Computed values

Within GW (G0W0@HSE06), monoclinic AgKB2O4 (space group No. 8) is found to have a computed bandgap of 6.2 eV. CaCd2ZnTe4 (space group I-4) was studied in HISS+SOC, where its computed bandgap equals 2.1 eV. Within HSE06, double perovskite WCdBa2O6 is found to have a computed bandgap of 4.6 eV. rutile SnO2 (space group No. 136) ((100) in-plane biaxial strain of +1.5%, no out-of-plane cell relaxation) was studied in r2SCAN, where its computed bandgap equals 1.4 eV. Measurements on SnO2 (P42/mnm) find a band gap of 3.7 eV (n-type). tetragonal Al2GaP2Sb (space group No. 119) (under 3 GPa pressure) was studied in DD-RSH-CAM, where its computed bandgap equals 1.5 eV. Within HSE06, trigonal ordered Si0.5Ge0.5 (space group No. 156) (under 3 GPa pressure) is found to have a computed bandgap of 1.0 eV. As measured, Si0.5Ge0.5 (alloy, amorphous) has an optical gap of 1.43 eV (film, hydrogenated a-Si,Ge:H, about 50 at.% Ge, magnetron sputtered, Tauc plot). Within evGW0@PBEsol, triclinic AlInNa2SeS3 (space group No. 1) is found to have a computed bandgap of 4.0 eV. HgZn4Te5 (space group R3m) (at 1.5 GPa) was studied in TM, where its computed bandgap equals 0.8 eV. Within TM, rhombohedral CuTaTiC (space group No. 160) is found to have a computed bandgap of 0.0 eV. Within evGW0@PBEsol, triclinic Co4As2P2SeS3 (space group No. 1) is found to have a computed bandgap of 1.4 eV. rhombohedral In7N2P4As (space group No. 160) (uniaxial [11-20] strain of -2.25%) was studied in r²SCAN+D4, where its computed bandgap equals 0.0 eV. Within LDA, orthorhombic CoSr2O3 (space group No. 71) (keeping the Ca2CoO3 lattice) is found to have a computed bandgap of 0.0 eV. cubic NbSi (space group No. 225) was studied in OFR2, where its computed bandgap equals 0.0 eV. cubic Sn3C5 (space group No. 215) was studied in HSE06 (remark: doubtful), where its computed bandgap equals 0.3 eV. monoclinic HgCu2SiSTe2Se (space group No. 8) (applied [001]–[010] shear of +1.2%) was studied in HISS, where its computed bandgap equals 1.3 eV. Within LDA, β-V2O5 (space group No. 11) is found to have a computed bandgap of 1.4 eV. In the lab, V2O5 (Pmmn) shows a band gap of 2.2 eV (indirect).